{"formula": "tetragonal PdCuZn2", "sg": "P4/mmm", "xc": "DFT (r2SCAN)", "lightness (L*)": 85, "color coordinate a*": 3, "b* value": 28, "C* (CIELAB color)": 28}
{"formula": "trigonal Dy2TmN3", "sg": "P-3m1", "xc": "DFT (r2SCAN)", "DOS effective mass m_d* of the conduction band [m0]": 0.56, "N_c at 300 K [cm^-3]": 1.1e+19, "gap to the next-higher conduction band [eV]": 3.53, "effective hole mass [m0]": 0.47, "hole density-of-states effective mass [m0]": 1.1, "effective valence band density of states (300 K) [cm^-3]": 2.9e+19}
{"formula": "AgCrTiS4", "sg": "I212121", "xc": "DFT (r2SCAN)", "electron effective mass along a [m0]": 0.36, "b-axis electron effective mass [m0]": 0.46, "electron mass parallel to the c-axis [m0]": 1.9}
{"formula": "triclinic Sr2CdTcO6", "sg": "P-1", "xc": "DFT (r2SCAN)", "worst-axis ρ_0λ [×10⁻¹⁶ Ω m²]": 584, "degree of spin polarization of the current [%]": 100}
{"formula": "trigonal Tl3Cd2MnF9", "sg": "P-3m1", "xc": "hybrid DFT (HSE06)", "calculated smallest valence-to-conduction band separation at the same k-point [eV]": 3.60, "calculated E_gap with SO coupling [eV]": 3.34}
{"formula": "orthorhombic Y2Mn5B4", "sg": "Fmmm", "xc": "DFT (r2SCAN)", "Im ε_inter at ħω = 0.5 eV": 33, "Im ε_inter at ħω = 0.75 eV": 30, "Im ε_inter at ħω = 1 eV": 29, "Im ε_inter at ħω = 1.25 eV": 25, "Im ε_inter at ħω = 1.5 eV": 20, "Im ε_inter at ħω = 2 eV": 17}
{"formula": "Cs3AcSb2O6", "sg": "P-3m1", "xc": "r2SCAN+rVV10", "Cs 5p orbital occupancy per atom": 5.9, "centroid of the occupied Cs 5p PDOS (E_VBM = 0) [eV]": -7.33, "Ac 6d orbital occupancy per atom": 1.3, "centroid of the occupied Ac 6d PDOS (E_VBM = 0) [eV]": -2.89, "Ac 5f orbital occupancy per atom": 0.6, "centroid of the occupied Ac 5f PDOS (E_VBM = 0) [eV]": -2.10}
{"formula": "monoclinic CoAl3", "sg": "C2/m", "xc": "DFT (r2SCAN)", "average Bader volume of Co [Å³]": 30.4, "average Bader volume of Al [Å³]": 8.9}